tetragonal SrGaAlTe₄ in P4/nbm, #125 / PBEsol / frequency of the lowest Γ-point optical mode (negative values denote imaginary frequencies): 39.38 1/cm
hexagonal InPd in P6₃/mmc, #194 / MACE-MPA-0 (machine-learned potential) / frequency of the lowest Γ-point optical mode (negative values denote imaginary frequencies): 105.1 1/cm
tetragonal Pb₄ZnS₃Se₂ in I4mm, #107 / PBEsol / frequency of the lowest Γ-point optical mode (negative values denote imaginary frequencies): -108.4 1/cm
trigonal Zr₂PtS₆ in P-3m1, #164, under uniaxial strain of +1% in the [1-100] direction / HSE06+D3 / frequency of the lowest Γ-point optical mode (negative values denote imaginary frequencies): 21.24 1/cm